Simulation summary

monoclinic HfO2 in P21/c, Ag on Hf's site, charge -3, atom: Hf with 7 O at 1.93 to 2.33 Å, 3.9 Å from the defect
functional: r2SCAN meta-GGA
ground-state q_Bader(Hf): 2.60 e
change in Hf Bader charge relative to the perfect crystal: -0.05 e